DFT results

Hf2CoNi6 (space group C2/m) by optPBE-vdW (remark: doubtful: it includes the strain energy of another functional's geometry) => formation enthalpy -0.43 eV atom⁻¹
thortveitite-type YPS by SCAN => calculated largest spacing between adjacent energy levels near the Fermi level 5.385 eV, calculated gap between the highest occupied and lowest unoccupied levels 5.385 eV
Ta2VRu5 (space group Pbam), (100) facet, d_slab = 8.0 Å by DFT (r2SCAN) => mean NN distance 2.479 angstrom, slab thickness between the outermost nuclei 6.881 angstrom, minimum nearest-neighbour distance 2.273 angstrom
UScS3 (space group Cmcm), As_S defect (site 1 of 2), dopant: As, 16.7% by DFT (LDA) => electronic DOS in a window of about ±0.4 eV centered on the Fermi energy 1.364 states/eV per atom, spin polarisation near the Fermi level 79.20 %, total spin moment per cell 4.203 μ_B, largest local spin magnetic moment μ_spin 1.858 μ_B